When IrPtSn4 (space group P4/mmm) is calculated with PBEsol (remark: without LO-TO splitting), the highest phonon wavenumber at q = 0 (without LO–TO splitting) is 189 cm-1.
When MoSTe (space group R3m, no. 160) (+2% isotropic strain within the (0001) plane) is calculated with r2SCAN+D3(BJ), the volume per atom is 22 Å³/atom.
We ran r2SCAN on scheelite-type HfSiO4 (space group I41/a) (+2.4% biaxial strain in the (110) plane) and found that its E(ε) − E(0) is 15.36 meV per atom and its ⟨σ∥⟩ (tension positive) is 10.19 GPa.
We ran PBEsol on RhCu2In intermetallic (space group P4/mmm, no. 123) (uniaxially strained by +2.4% along [001]) (remark: without LO-TO splitting) and found that its highest phonon wavenumber at q = 0 (without LO–TO splitting) is 232 cm-1.
We ran HSE03 on SnSi5 (space group Imm2) (on the lattice of GeSi5) and found that its computed minimum direct energy gap is 0.785 eV.
We ran sX-LDA on Ba2ZnSeO6 (space group Fm-3m) and found that its volume per atom is 12 Å³/atom.
In experiments on AlPO4 (phase not stated), the formation enthalpy is -1733.8 kJ/mol (single crystal, 298 K). We ran RPA@r2SCAN on high-cristobalite aluminum phosphate and found that its formation energy from the elements is -2.8 eV atom⁻¹.
We ran PBEsol on Ag2CdThTe4 (silver cadmium thorium telluride) (space group P2/m, no. 10) (remark: without LO-TO splitting) and found that its highest phonon wavenumber at q = 0 (without LO–TO splitting) is 144 cm-1.
We ran r2SCAN on MgCd2ZnTe4 (space group R3m) and found that its calculated density is 5.158 g/cm³, its mean NN distance is 2.755 Å, its unit-cell edge length a is 4.540 Å, its cell length c is 44.63 Å and its ⟨dNN⟩ (Cd site, 4-fold coordination) is 2.817 Å.
When Ir2RhAl3 intermetallic (space group Cmmm, no. 65) (+1% isotropic strain within the (001) plane) is calculated with r2SCAN, the minimum optical phonon frequency ω_min at the Γ point (imaginary modes negative) is 110.1 cm-1.
When KNaTl2I4 (potassium sodium thallium iodide) (space group P2/m, no. 10) (uniaxially strained by +1.5% along [100]) is calculated with PBEsol, the minimum optical phonon frequency ω_min at the Γ point (imaginary modes negative) is 20.58 cm-1, the one-third of the trace of the high-frequency dielectric tensor is 4.379 and the directionally averaged long-wavelength refractive index is 2.093.
When K2SrIn intermetallic (space group P4/mmm, no. 123) is calculated with r2SCAN, the N(E) within ~0.2 eV of EF is 1.100 states/eV per atom, the Drude plasma energy ħω_p averaged over directions is 4.084 eV, the ωp (basal plane) is 4.309 eV, the c-axis Drude plasma frequency is 3.594 eV, the ρ × λ (directional average) is 17.23 10⁻¹⁶ Ω m² and the basal-plane ρλ is 15.30 10⁻¹⁶ Ω m².
When In2AlGaN3Sb (space group Pm) is calculated with PET-OMat-S (machine-learned potential), the formation energy from the elements is -0.1 eV atom⁻¹.
When PdPtNi2GeSi (space group P4mm, no. 99) (uniaxially strained by -0.8% along [110]) is calculated with MACE-MPA-0 (machine-learned potential) (remark: without LO-TO splitting), the highest phonon wavenumber at q = 0 (without LO–TO splitting) is 392 cm-1.
We ran PBEsol on GaAlS2Se (space group Cm) (+1.2% uniaxial strain along [010]) and found that its computed minimum direct energy gap is 1.858 eV.
We ran r2SCAN on CaMg2PAs (space group P3m1, no. 156) and found that its minimum optical phonon frequency ω_min at the Γ point (imaginary modes negative) is 138.2 cm-1, its directionally averaged lattice thermal conductivity κL at 300 K is 6.211 W/m·K, its κL perpendicular to c at 300 K is 6.826 W/m·K, its c-axis phonon thermal conductivity κph at T = 300 K is 4.981 W/m·K and its isotopically pure lattice thermal conductivity κ_pure at 300 K, averaged over x, y and z is 6.322 W/m·K.
We ran PET-OMat-S (machine-learned potential) on NbAgCo4 intermetallic (space group F-43m, no. 216) (in the NbAgCu4 lattice) (remark: without LO-TO splitting) and found that its highest phonon wavenumber at q = 0 (without LO–TO splitting) is 296 cm-1.
We ran PET-OMAD-S (machine-learned potential) on ScZrW4 intermetallic (space group F-43m, no. 216) (-2.25% isotropic strain within the (111) plane) and found that its volume per atom is 18 Å³/atom.
As measured, SiC (2H, P63mc) at ambient pressure has a band gap of 3.3 eV (298 K, indirect, approximate). We ran HSE06 on SiC (space group P-6m2) (at 1 GPa) and found that its computed electronic band gap is 2.5 eV.
We ran r2SCAN+rVV10 on MgYNi2Ga2 (space group P-3m1) and found that its N(E) within ~0.2 eV of EF is 0.580 states/eV per atom.
We ran PET-MAD-S 1.6+D3(BJ) (machine-learned potential) on LiTiPdAl (space group F-43m) and found that its arithmetic mean of the Voigt and Reuss shear moduli is 65.23 GPa, its Young's modulus (Voigt–Reuss–Hill average) is 165.4 GPa, its elastic stiffness coefficient c11 is 166.7 GPa, its elastic stiffness coefficient c12 is 94.55 GPa, its elastic stiffness coefficient c44 is 96.91 GPa and its VRH Poisson's ratio is 0.268.
We ran r2SCAN on ScPtNi2 intermetallic (space group P4/mmm, no. 123) (at 10 GPa) (remark: without LO-TO splitting) and found that its highest phonon wavenumber at q = 0 (without LO–TO splitting) is 300 cm-1.
We ran PET-MAD-S 1.6 (machine-learned potential) on Ta4AlGe (tantalum aluminum germanide) (space group I422, no. 97) and found that its minimum optical phonon frequency ω_min at the Γ point (imaginary modes negative) is 93.98 cm-1.
We ran PET-OMAD-S (machine-learned potential) on titanium orthosilicate (space group I-4m2, no. 119) and found that its arithmetic mean of the Voigt and Reuss shear moduli is 24.22 GPa, its Young's modulus (Voigt–Reuss–Hill average) is 67.78 GPa, its ω_max(Γ) of the simulation cell is 1127 cm-1, its VRH Poisson's ratio is 0.399, its speed of sound (longitudinal, polycrystalline) is 8.760 km s⁻¹ and its transverse sound velocity vt of the polycrystalline aggregate is 3.585 km s⁻¹.
We ran AFQMC on AlBrI2 (space group Cm, no. 8) and found that its cohesive energy is 2.883 eV atom⁻¹.
When V6CO2 (space group P-31m, no. 162) is calculated with MACE-MPA-0 (machine-learned potential), the volume per atom is 13 Å³/atom.
When Nb3Pd intermetallic (space group Pm-3n, no. 223) is calculated with HSE06 (remark: doubtful: it includes the strain energy of another functional's geometry), the formation energy from the elements is -0.2 eV atom⁻¹.
We ran HSE06 on cesium lead bromide (space group I4/mcm, no. 140) (ε_biax = +1.6% in the (110) plane, all other strains zero) and found that its computed minimum direct energy gap is 2.560 eV.
When Mg2Al2S3Te2 (space group P-3m1) (at 4.5 GPa) is calculated with HSE06+D3, the computed minimum direct energy gap is 3.693 eV.
When Ge4SSeTe2 (space group R3m, no. 160) (-1.5% isotropic strain within the (0001) plane) is calculated with r2SCAN (remark: without LO-TO splitting), the highest phonon wavenumber at q = 0 (without LO–TO splitting) is 250 cm-1.
We ran HSE06 on Ca2LaNbO6 (calcium lanthanum niobium oxide) (space group I4/m, no. 87) and found that its computed minimum direct energy gap is 4.670 eV.
We ran HSE06 on LiNaAlGaS4 (space group I-4, no. 82) and found that its calculated density is 2.447 g/cm³, its mean NN distance is 2.348 Å, its unit-cell edge length a is 5.937 Å, its cell length c is 9.814 Å and its average distance from Al to its 4 nearest neighbors is 2.252 Å.